formula; space group; method; calculated E_gap [eV]
Ba2HgAs2; Cmc21; TPSS; 0.15